When a neutral O interstitial in GaAl4As2Sb3 (P1) (40-atom cell) is calculated with r²SCAN, the maximum host-atom displacement is 0.711 angstrom.
We ran HSE on a neutral O vacancy (next to 1 In) in Ba2InO3Br (P4/nmm) (28-atom cell) and found that its maximum host-atom displacement is 0.363 angstrom.